First-principles data

Hf1 Re1 S2 Te2 (space group P3m1) | PET-OMAD-S (machine-learned potential) (remark: doubtful: it includes the strain energy of another functional's geometry) | formation enthalpy -0.51 eV/atom
Co5 Fe1 Mn1 Pt1 (space group Pmmm), -1.2% [001] uniaxial strain | DFT (LDA) | average DOS within approximately ±0.2 eV of the Fermi level 1.784 states/eV per atom | spin polarization around the Fermi energy 21.12 % | largest atomic spin magnetic moment 2.361 μB
B2 RuAl (space group Pm-3m), at 3 GPa | LAK | average DOS within approximately ±0.2 eV of the Fermi level 0.770 states/eV per atom | avg. Fermi velocity v_F 5.734 10⁵ m/s
Mg1 Pd1 (space group R-3m) | WC (remark: doubtful) | avg. Fermi velocity v_F 8.766 10⁵ m/s